Simulation summary

formula, case, functional, remark, result
amorphous In-Zn mixed oxide with a molar In-to-Zn ratio of 1:2, "Zn atom (bonded to 4 O; 3.05 Å from the defect) at an O vacancy (charge +2; the missing O was bonded to 1 In and 3 Zn; nearest metals Zn at 2.5 Å, In at 2.8 Å, Zn at 2.9 Å, Zn at 3.0 Å and Zn at 3.1 Å)", HSE06 on r²SCAN geometries, such values missed their lab check; a learned potential made the glass, ⁶⁷Zn quadrupole coupling C_Q (eQV_zz/h) 18.4 MHz
hydrolysis of the Si-Si bond in SiH2(SiH3)-SiH3 (a cluster model of silicon) in aqueous solution, "no further explicit waters, etchant at 1 mol/L, direct path with no adduct", ωB97M-V/SMD//B3LYP-D4, this method missed its lab check, gas-phase electronic term ΔE‡_gas of the Gibbs energy of activation at 25 °C 174.1 kJ mol⁻¹; continuum solvation component of the Gibbs free energy barrier at 25 °C -26.5 kJ mol⁻¹; zero-point correction to the Gibbs free energy barrier at 25 °C 4.3 kJ mol⁻¹; thermal enthalpy part of the Gibbs energy barrier at 25 °C -2.8 kJ mol⁻¹; entropic contribution (−TΔS‡) to the Gibbs free energy of activation at 25 °C 27.2 kJ mol⁻¹
"TiBr4(ads) → TiBr3(ads) + Br(ads) on Al-terminated Al3Ti(110), C2H5-precovered at 5.7 nm⁻²", 1.4 nm² cell, rev-vdW-DF2, "this method missed its lab check on clean surfaces' barriers; the barrier may be too high, as the path starts above the reactants' lowest state; the program warned about an electronic state; the layer rearranges into a higher form than its reference, and a lower one may exist; only an estimate, as no saddle converged", transition-state energy relative to the adsorbed reactant 1.21 eV; ETS − E(gas-phase reactant) 0.82 eV
reaction Co(iPr-dad)* → Co(CH3CH(CH3)NCHCNCH(CH3)CH3)* + H* on Co/Si-terminated CoSi2(110), "iPr-dad: 1,4-diisopropyl-1,4-diazabutadiene", RPBE//rev-vdW-DF2, this method puts whole depositions too far uphill, ΔE of reaction with adsorbates at infinite separation 0.06 eV